Simulation summary

OFR2 predicts that the neutral point defect Sb_Pd (site 2 of 3) in Pd5Cu2Sb (palladium copper antimonide) in Fmmm, orthorhombic (cell size N_atoms = 32) has a density of states within about 0.4 eV of the Fermi level of 0.484 states/eV per atom.

LDA predicts that TaIrCuNi3 intermetallic in R3m, rhombohedral has a density of states within about 0.4 eV of the Fermi level of 0.949 states/eV per atom.

rMS-RPBEl predicts that Sc8CdGa23 intermetallic in P4/mmm, tetragonal has a density of states within about 0.4 eV of the Fermi level of 0.345 states/eV per atom.

TM predicts that Y3Ni2Ag3 in P-62m has a density of states within about 0.4 eV of the Fermi level of 0.648 states/eV per atom.

GGA-PBEsol predicts that HfNb2Al2 intermetallic in P4/mbm, tetragonal has a density of states within about 0.4 eV of the Fermi level of 0.657 states/eV per atom.

HSEsol predicts that a neutral Ni vacancy (4-fold site) in Ca2PdNi3As4 in P-4m2 (30-atom cell) has a density of states within about 0.4 eV of the Fermi level of 0.387 states/eV per atom.

HSE06 predicts that Ge substituting for Si in Zr3SiN in Cmcm (1 in 6) has a density of states within about 0.4 eV of the Fermi level of 0.359 states/eV per atom.

r2SCAN+SOC gives a vanadium dopant on a titanium site in Ti3N (titanium nitride) in R-3c, rhombohedral (sublattice concentration 1/24) a density of states within about 0.4 eV of the Fermi level of 0.716 states/eV per atom.

vdW-DF-cx gives the point defect Hf_Ca in CaPtAl2 intermetallic in R3m, rhombohedral (sublattice concentration 1/8) a density of states within about 0.4 eV of the Fermi level of 0.424 states/eV per atom.

MS1 gives the point defect Se_P (site 1 of 2) in Sc4P3Te in P63/mmc, hexagonal (sublattice concentration 1/18) a density of states within about 0.4 eV of the Fermi level of 0.292 states/eV per atom.

HSE06 predicts that a neutral Cu-on-Pd antisite in Pd2CuIn in P4/mmm (32-atom cell) has a density of states within about 0.4 eV of the Fermi level of 0.218 states/eV per atom.

r²SCAN predicts that the point defect W_Fe (4-fold site) in Fe3O4 (iron oxide) in Fd-3m, cubic (sublattice concentration 1/12) has a density of states within about 0.4 eV of the Fermi level of 0.399 states/eV per atom, a spin polarisation near the Fermi level of -99.97 %, a net spin moment of the cell of 48 μB and a largest spin moment on one atom of 3.768 μB.